| crystal | space group | functional | result |
|---|---|---|---|
| Ba6AuIn2N | P21/c | r2SCAN | number of electrons in occupied 5p states per Ba atom 6.0; occupied Ba 5p band center relative to the Fermi level -14.16 eV; number of electrons in occupied 5d states per Au atom 9.9; occupied Au 5d band center relative to the Fermi level -4.97 eV; number of electrons in occupied 5s states per In atom 1.7; occupied In 5s band center relative to the Fermi level -4.82 eV |
| Ag2Cu2AsO6 | C2/m, #12 | r2SCAN+U | number of electrons in occupied 4d states per Ag atom 9.7; occupied Ag 4d band center relative to the Fermi level -2.85 eV; number of electrons in occupied 3d states per Cu atom 9.2; occupied Cu 3d band center relative to the Fermi level -3.82 eV; number of electrons in occupied 4s states per As atom 0.7; occupied As 4s band center relative to the Fermi level -10.05 eV |
| LaPtCu | P-6m2, #187 | r2SCAN | number of electrons in occupied 3d states per Cu atom 9.7; occupied Cu 3d band center relative to the Fermi level -3.00 eV |
| Sm3FeGaS7 | P63, #173 | r2SCAN | number of electrons in occupied 3p states per S atom 4.7; S 3p-band center vs. VBM (occupied states) -3.20 eV |
| TlSc3N2 | P63/mmc, #194 | r2SCAN | number of electrons in occupied 2p states per N atom 4.2; occupied N 2p band center relative to the Fermi level -4.12 eV |
| NiAuBi | F-43m, #216 | r2SCAN | number of electrons in occupied 3d states per Ni atom 9.0; occupied Ni 3d band center relative to the Fermi level -1.47 eV; number of electrons in occupied 5d states per Au atom 9.7; occupied Au 5d band center relative to the Fermi level -4.54 eV; number of electrons in occupied 6s states per Bi atom 1.9; occupied Bi 6s band center relative to the Fermi level -11.19 eV |
| LiCeBiS4 | Imma, #74 | r2SCAN+rVV10 | number of electrons in occupied 5d states per Ce atom 2.1; number of electrons in occupied 4f states per Ce atom 1.0; Ce 4f-band center vs. VBM (occupied states) -1.06 eV; number of electrons in occupied 6s states per Bi atom 2.0; Bi 6s-band center vs. VBM (occupied states) -9.48 eV; number of electrons in occupied 6p states per Bi atom 2.1 |
| KAgMnBr6 | P312, #149 | r2SCAN+U+rVV10 | number of electrons in occupied 4p states per Br atom 5.5; Br 4p-band center vs. VBM (occupied states) -1.85 eV |
| C13H15N2O5PS | P-1 | r2SCAN+rVV10 | number of electrons in occupied 2p states per O atom 4.4; O 2p-band center vs. VBM (occupied states) -3.93 eV; number of electrons in occupied 2p states per N atom 3.5; N 2p-band center vs. VBM (occupied states) -4.84 eV; number of electrons in occupied 3p states per S atom 4.6; S 3p-band center vs. VBM (occupied states) -1.05 eV |
| Sc2Ni2Zn | C2/c | r2SCAN | number of electrons in occupied 3d states per Sc atom 2.0; occupied Sc 3d band center relative to the Fermi level -2.04 eV; number of electrons in occupied 3d states per Ni atom 8.9; occupied Ni 3d band center relative to the Fermi level -2.17 eV; number of electrons in occupied 3d states per Zn atom 9.9; occupied Zn 3d band center relative to the Fermi level -7.30 eV |
| ErPdSn | Pnma, #62 | r2SCAN | number of electrons in occupied 5p states per Sn atom 3.0; occupied Sn 5p band center relative to the Fermi level -2.75 eV |
| Y2CuAuGe2 | P3m1, #156 | r2SCAN | number of electrons in occupied 4d states per Y atom 2.1; occupied Y 4d band center relative to the Fermi level -3.28 eV; number of electrons in occupied 3d states per Cu atom 9.7; occupied Cu 3d band center relative to the Fermi level -3.75 eV; number of electrons in occupied 5d states per Au atom 9.5; occupied Au 5d band center relative to the Fermi level -5.90 eV |